DFT results

We ran PBEsol on HSE06 geometries on a Sc-for-Hf substitution (Sc(Hf)) in monoclinic HfO2 (charge 0, spin 1/2, about C1 symmetry, nucleus: O with 3 Hf at 2.04 to 2.19 Å, 2.7 Å from the atom with the most spin) (remark: a lower, rearranged state exists) and found that its isotropic ¹⁷O hyperfine constant A_iso is -6.75 MHz, its A_dip(¹⁷O) (A∥ = A_iso + 2A_dip) is -12.1 MHz and its spin density integrated over the atom's Voronoi cell is 0.077 electrons.

When Au at an interstitial site (Au(i)) in alpha-quartz SiO2 [P3221] (charge +2, spin 1/2, about C2 symmetry, nucleus: O with 2 Si at 1.64 to 1.66 Å, 2.47 Å from the atom with the most spin, mean of 2 alike) is calculated with DD-PBE0 on HSE06 geometries, the isotropic ¹⁷O hyperfine constant A_iso is -32.0 MHz, the A_dip(¹⁷O) (A∥ = A_iso + 2A_dip) is -11.7 MHz and the spin density integrated over the atom's Voronoi cell is 0.063 electrons.